Computed values

Compound & System & Method & Remark & Core-level Ru 3d5/2 binding-energy shift (relative to the substrate's own line) [eV] \\
\hline
clean (110)-oriented RuAl surface & surface Ru atom (bonded to 6 Al and 4 Ru, and to Cl of the adsorbate; level with the adsorbate-free surface's top heavy atom; one of 3 alike) beside reacted WOCl4 (split into Cl3OW (on Al and Ru) and Cl (on Al and Ru)), coverage 1.00 per nm² & RPBE ΔSCF on r2SCAN+rVV10 geometries & its lab check passed, but had no case like this; other products may be lower & -0.06 \\